Computed values

SnSi<sub>5</sub>C<sub>6</sub> in P3m1, ε<sub>biax</sub> = +1.5% in the (10-10) plane, all other strains zero / DFT-r2SCAN / average nearest-neighbor distance 1.919 Å / distance from silicon to the closest atom in its first coordination shell 1.861 Å / longest Si–neighbour distance in the first coordination sphere 1.949 Å
ZnSnS<sub>2</sub> in P-6m2, constrained to the SnZnSe<sub>2</sub> lattice / rev-vdW-DF2 / average nearest-neighbor distance 2.496 Å / average of the 3 shortest interatomic distances from the S site 2.496 Å
ordered Mg<sub>0.5</sub>Zn<sub>0.5</sub>O in R-3m, ε<sub>biax</sub> = +2% in the (0001) plane, all other strains zero / DFT-PBEsol / average nearest-neighbor distance 2.142 Å / distance from magnesium to the closest atom in its first coordination shell 2.135 Å / longest Mg–neighbour distance in the first coordination sphere 2.135 Å
AlPtZrHf in F-43m, constrained to the HfZrNiAl lattice / DFT-PBEsol / average nearest-neighbor distance 2.800 Å / average of the 8 shortest interatomic distances from the Pt site 2.800 Å
W3MoS4Te4 in P3m1, +2% biaxial strain in the (0001) plane, other dimensions held / rev-vdW-DF2 / average nearest-neighbor distance 2.571 Å / distance from molybdenum to the closest atom in its first coordination shell 2.450 Å / longest Mo–neighbour distance in the first coordination sphere 2.731 Å
ordered InP<sub>0.4</sub>As<sub>0.6</sub> in R3m, ε<sub>biax</sub> = +1.5% in the (11-20) plane, all other strains zero / DFT-PBEsol / average nearest-neighbor distance 2.607 Å / distance from phosphorus to the closest atom in its first coordination shell 2.579 Å / longest P–neighbour distance in the first coordination sphere 2.612 Å
AuNiO2 in P-4m2, +3.6% uniaxial strain along [110], other dimensions held / DFT-PBEsol / average nearest-neighbor distance 2.001 Å / distance from gold to the closest atom in its first coordination shell 2.161 Å / longest Au–neighbour distance in the first coordination sphere 2.166 Å
Cd<sub>2</sub>Al in I4/mmm, constrained to the AlAu<sub>2</sub> lattice / DFT-PBEsol / average nearest-neighbor distance 2.760 Å / average of the 14 shortest interatomic distances from the Cd site 2.959 Å
AlScO<sub>3</sub> in R3c, [0001] axis strained by -3.6%, remaining dimensions unchanged / DFT-PBEsol / average nearest-neighbor distance 1.897 Å / distance from scandium to the closest atom in its first coordination shell 2.045 Å / longest Sc–neighbour distance in the first coordination sphere 2.210 Å
Ba2TiRuO6 in C2/m, on the lattice of Ba2PbRuO6 / DFT-PBE / average nearest-neighbor distance 2.205 Å / average of the 6 shortest interatomic distances from the Ti site 2.101 Å
InSc<sub>2</sub>Y<sub>3</sub>N<sub>6</sub> in Pm, +3.6% shear, axes [100] and [010] / DFT-PBEsol / average nearest-neighbor distance 2.279 Å / distance from scandium to the closest atom in its first coordination shell 2.232 Å / longest Sc–neighbour distance in the first coordination sphere 2.378 Å
ordered W<sub>0.25</sub>Mo<sub>0.75</sub>Te<sub>2</sub> in Imm2, [001] axis strained by +3.6%, remaining dimensions unchanged / rev-vdW-DF2 / average nearest-neighbor distance 2.738 Å / distance from tungsten to the closest atom in its first coordination shell 2.741 Å / longest W–neighbour distance in the first coordination sphere 2.759 Å
6H-ZnS, ε<sub>biax</sub> = -4.5% in the (0001) plane, all other strains zero / DFT-PBE / average nearest-neighbor distance 2.284 Å / distance from zinc to the closest atom in its first coordination shell 2.283 Å / longest Zn–neighbour distance in the first coordination sphere 2.298 Å
AgNb in P6<sub>3</sub>/mmc, constrained to the NbCu lattice / DFT-PBEsol / average nearest-neighbor distance 2.452 Å / average of the 8 shortest interatomic distances from the Ag site 2.513 Å
ordered Al<sub>0.75</sub>In<sub>0.25</sub>N in Pm-3m, [110] axis strained by -3%, remaining dimensions unchanged / DFT (LDA) / average nearest-neighbor distance 2.080 Å / distance from indium to the closest atom in its first coordination shell 2.080 Å / longest In–neighbour distance in the first coordination sphere 2.112 Å
Ir<sub>5</sub>La in P6/mmm, constrained to the LaNi<sub>5</sub> lattice / DFT-PBE / average nearest-neighbor distance 2.531 Å / mean first-shell distance ⟨R⟩ for the Ir site 2.473 Å